Crystal  Space group  Functional  Bulk modulus K [GPa]
HfPdMnGa  F-43m  hybrid DFT (HSE06)  171
SrTlO6Br  P312  DFT (PBEsol)  83